Simulation summary

At the DFT (r2SCAN) level, ordered In0.25Al0.75Sb (P-43m) shows a magnetic moment of 0.00 μ_B/atom.
At the r2SCAN+rVV10 level, AuPb15Te24 (P1) shows a density ρ of 7.85 g/cm^3, a ΔE vs. competing phases of 90 meV atom⁻¹, an energy of cohesion of 3.04 eV/atom and a DOS at the Fermi level of 0.28 per eV per atom.
According to r2SCAN+U, quasi-harmonic to first order, Mo2O3 (R-3c) has an average linear thermal expansion coefficient at 300 K (r2SCAN+U) of 3.4 ×10⁻⁶ K⁻¹, an average linear CTE (300–1000 K, r2SCAN+U) of 4.6 ×10⁻⁶ K⁻¹, a thermodynamic Grüneisen parameter at 300 K from r2SCAN with a Hubbard U correction of 0.74 and a (∂p/∂T)_V (300 K, r2SCAN+U) of 1.95 MPa/K.
At the DFT (r2SCAN) level, a magnesium interstitial defect (Mg_{i}) in Ba2Hf3O8 (C2/m) shows a change in cell volume induced by one extra magnesium atom of 13.4 Å^3 and a change in total magnetic moment of the cell on adding one Mg atom of 0.00 μB.